DFT results

aqueous [Ti(C<sub>6</sub>H<sub>11</sub>NO<sub>4</sub>)(OH)<sub>2</sub>] complex, distorted octahedral, singlet, ligand bound by 1 alcohol O, 1 alcohol OH, 1 amine N and 1 carboxyl O, protonated at coordinated alcohol O; ligand, in any protonation state: bicinate; ωB97M-V/SMD//B3LYP-D4 with no outer waters; Wiberg bond order from Ti to the ligand's alcohol O: 0.95; Wiberg bond order from Ti to the ligand's carboxyl O: 0.49; Wiberg bond order from Ti to the ligand's alcohol OH: 0.23; Wiberg bond order from Ti to the ligand's amine N: 0.31; lowest Wiberg bond order from Ti to hydroxide: 0.93; highest Wiberg bond order from Ti to hydroxide: 0.95
[TiO(C<sub>2</sub>H<sub>2</sub>O<sub>3</sub>)(OH)<sub>2</sub>]²⁻ dianion in the aqueous phase, distorted trigonal bipyramidal, singlet, ligand bound by 1 alcohol O and 1 carboxyl O; ligand, in any protonation state: glycolate; ωB97M-V/SMD//B3LYP-D4 with no outer waters; Wiberg bond order from Ti to the ligand's alcohol O: 0.62; Wiberg bond order from Ti to the ligand's carboxyl O: 0.32; Wiberg bond order from Ti to oxo: 1.67; lowest Wiberg bond order from Ti to hydroxide: 0.65; highest Wiberg bond order from Ti to hydroxide: 0.73